Simulation summary

LDA run on orthorhombic titanium tantalum silicide (TiTaSi4) [Amm2], Ge_Si (site 4 of 4), 12.5% Ge substitution finished: average DOS within approximately ±0.4 eV of the Fermi level = 0.449 states/eV per atom